DFT results

zinc-blende InP (space group F-43m), P on In's site next to P on In's site, charge -1, spin 1/2, about C1 symmetry, nucleus: P with 3 P at 2.22 to 2.26 Å, part of the defect, 4.81 Å from the atom with the most spin | r2SCAN on HSE06 geometries (remark: this charge is never the stable one; rough, as it's sensitive to the k-mesh; the isotropic part lacks core polarization) | ³¹P Fermi contact hyperfine constant: -6.80 MHz | b(³¹P) (A∥ = a + 2b): 3.16 MHz